Calculated properties

Fm3̄m GaN with oxygen on 6.25% of its anion sites and charge-compensating vacancies on 2.08% of its cation sites, unstrained Ga₄₇N₄₅O₃ supercell by r2SCAN meta-GGA (remark: the same calculation in r2SCAN+rVV10 missed its lab check) -> energy relative to the wurtzite phase 884.8 meV per formula unit
rock-salt AlN co-doped with 8.33 at.% Ca and 8.33 at.% Zr (cation basis), 0 GPa, Al₄₀Ca₄Zr₄N₄₈ quasirandom supercell, single configuration by DFT-LDA (remark: the same calculation in r2SCAN+rVV10 missed its lab check) -> energy relative to the wurtzite phase 174.1 meV per formula unit
nonpolar layered hexagonal AlN with its layers kept flat and 8.33% of its cation sites taken by In in unbroken chains along c, unstrained Al₄₄In₄N₄₈ supercell by HSE06 on r2SCAN+rVV10 geometries (remark: not checked against measurements) -> energy relative to the wurtzite phase 288.1 meV per formula unit
cubic zinc-blende AlN with 4.17% of the cations substituted by Zn and 4.17% by Si, 0 GPa, Al₄₄Zn₂Si₂N₄₈ quasirandom supercell, single configuration by DFT (PBEsol) (remark: not checked against measurements) -> energy relative to the wurtzite phase 45.9 meV per formula unit
zb-GaN:Gd with Gd on 16.7% of cation sites, 0 GPa, Ga₄₀Gd₈N₄₈ quasirandom supercell, single configuration by DFT-LDA (remark: not checked against measurements) -> energy relative to the wurtzite phase 40.6 meV per formula unit
zb-AlN:Sc with Sc on 41.7% of cation sites, 0 GPa, Al₂₈Sc₂₀N₄₈ quasirandom supercell, single configuration by r2SCAN meta-GGA (remark: not checked against measurements) -> energy relative to the wurtzite phase 154.0 meV per formula unit
zb-ZnO:Ca with Ca on 50% of cation sites, 0 GPa, Zn₂₄Ca₂₄O₄₈ quasirandom supercell, single configuration by HSE06 on r2SCAN+rVV10 geometries (remark: not checked against measurements) -> energy relative to the wurtzite phase 73.6 meV per formula unit
layered hexagonal (held flat) GaN with Zn on 4.17% of the cation sites and Si on 4.17% of the cation sites, stress-free, one quasi-random Ga44Zn2Si2N48 cell by DFT (PBEsol) (remark: not checked against measurements) -> energy relative to the wurtzite phase 460.6 meV per formula unit